{"compound": "a free-standing (001) film of 6 cation layers cut from tetragonal (P42/nmc) HfO2", "system": "indexed on a 3.6 × 3.6 × 5.2 Å cell, with 1 × (O replaced by 2 Cl) on each face per 25 Å² cell", "method": "one-shot HSE06 on r²SCAN+rVV10 orbitals and geometries", "remark": "not checked against measurements; the film left that phase as it relaxed, and what it became depends on the search; the k-mesh can miss a band edge", "ionisation energy (face with the higher vacuum level) [eV]": 9.04, "ionisation energy (face with the lower vacuum level) [eV]": 7.92, "electron affinity (face with the higher vacuum level) [eV]": 4.55, "electron affinity (face with the lower vacuum level) [eV]": 3.43, "computed band gap (counting any surface states) [eV]": 4.48}
{"compound": "a free-standing (-101) film of 8 cation layers cut from monoclinic (P21/c) ZrO2", "system": "with 3 × (O added as a peroxide) on each face per 35 Å² cell", "method": "one-shot HSE06 on r²SCAN+rVV10 orbitals and geometries", "remark": "not checked against measurements; the k-mesh can miss a band edge", "ionisation energy (mean of both faces) [eV]": 8.23, "electron affinity (mean of both faces) [eV]": 3.70, "computed band gap (counting any surface states) [eV]": 4.54}
{"compound": "polar o-phase (Pca21) Hf0.5Zr0.5O2 (110) film with 16 layers of metal ions and vacuum on both sides", "system": "polar axis: c, ordering: alternate Hf and Zr planes, adsorbates: none", "method": "one-shot HSE06 on r²SCAN+rVV10 orbitals and geometries", "remark": "this method missed its lab check; the k-mesh can miss a band edge", "ionisation energy (from the bulk band edge, mean of both faces) [eV]": 6.91}